* Co2InGe in Fm-3m: rSCAN magnetization M 0.41 μ_B/atom